{"formula": "Nb2 O7 Sn2", "sg": "C2/m", "xc": "GW (G0W0 from r2SCAN)", "calculated direct gap Eg,dir [eV]": 3.338}
{"formula": "Ba2Al2O5", "sg": "C2/m", "xc": "DD-RSH-CAM", "calculated direct gap Eg,dir [eV]": 7.152}
{"formula": "BaBeGeO4", "sg": "Cm", "xc": "CAM-B3LYP", "calculated direct gap Eg,dir [eV]": 8.966}
{"formula": "Al2 Ga1 In1 N4", "sg": "Cm", "xc": "mBJ", "calculated direct gap Eg,dir [eV]": 2.712}
{"formula": "S3 Se3 Sn2 Zr1", "sg": "P3m1", "case": "uniaxial [11-20] strain of +1.5%", "xc": "GW (G0W0 from r2SCAN)", "calculated direct gap Eg,dir [eV]": 2.093}
{"formula": "In2 Nb1 O8 Ta1", "sg": "P2", "case": "under biaxial strain of +1.5% in the (010) plane, other dimensions fixed", "xc": "HSE", "calculated direct gap Eg,dir [eV]": 4.988}
{"formula": "Li2Ga2S3Se", "sg": "C2", "xc": "HISS", "calculated direct gap Eg,dir [eV]": 4.529, "reciprocal of the direction-averaged inverse hole effective mass [m0]": 0.577, "G_VRH [GPa]": 24.74, "aggregate Young's modulus Y (VRH) [GPa]": 63.51, "isotropic Poisson ratio (VRH)": 0.284, "isotropic aggregate VP [km/s]": 4.963}
{"formula": "Ca1 Ge1 Se2", "sg": "Pm", "xc": "evGW0@PBEsol", "calculated direct gap Eg,dir [eV]": 1.040}